Calculated properties

[LDA] CaRuN₃ (Cmcm, no. 63): N(E) within ~0.2 eV of EF = 0.458 states/eV per atom
[r2SCAN+D3(BJ)] Zr₃Se₂ (I4/mmm, no. 139): N(E) within ~0.2 eV of EF = 0.319 states/eV per atom
[r2SCAN] Ti₅V₂ (I4/mmm, no. 139): N(E) within ~0.2 eV of EF = 1.589 states/eV per atom
[WC] Zr₂GeC MAX phase: N(E) within ~0.2 eV of EF = 0.369 states/eV per atom
[WC] double perovskite Pb₂FeMoO₆: N(E) within ~0.2 eV of EF = 0.194 states/eV per atom, spin polarization P close to the Fermi level = -99.39 %, maximum site-projected spin moment = 3.574 Bohr magnetons
[HSE06] UNi₂P₂ (P4/nmm, no. 129): N(E) within ~0.2 eV of EF = 0.255 states/eV per atom, spin polarization P close to the Fermi level = 23.52 %, maximum site-projected spin moment = 2.014 Bohr magnetons
[PBEsol] Mn₂CSb (P6₃/mmc, no. 194): N(E) within ~0.2 eV of EF = 0.812 states/eV per atom, spin polarization P close to the Fermi level = -30.32 %, elastic stiffness coefficient c11 = 203.2 GPa, elastic stiffness coefficient c12 = 99.80 GPa, elastic stiffness coefficient c13 = 23.78 GPa, elastic stiffness coefficient c33 = 73.93 GPa
[r2SCAN] IrCu₅ (R32, no. 155): N(E) within ~0.2 eV of EF = 0.441 states/eV per atom